Calculated properties

Within r²SCAN+rVV10, a surface O atom (bonded to Si, and to Ta of the adsorbate; 0.1 Å above the adsorbate-free surface's top heavy atom) beside the adsorbed product of the step O-Ta(NMe2)4* + O3 → O-Ta(NMe2)3(NMeCH2-OOOH)* (earlier: Ta(NMe2)5 binds at O-H and loses NMe2 as HNMe2) on α-cristobalite SiO2(101) with 4.9 single silanols per nm² (coverage 0.61 per nm²) (remark: the product may have lower forms) is found to have a bond distance R(O–Si) of 1.59 angstrom and an O–Ta(ads) bond length of 1.99 angstrom.